When rhombohedral Ag3BiO3 in R3c is calculated with PBE+D3, the calculated E_g^dir is 1.619 eV.
When CuAu-ordered Ga2AsP (biaxial ε_∥ = +2%, (001) plane) is calculated with GW (G0W0 from PBE), the calculated E_g^dir is 0.972 eV. Measurements on GaP0.5As0.5 (alloy, F-43m) find a smallest direct gap of 2.04 eV (polycrystal, 1e+17 carriers per cm³, 300 K, electroreflectance).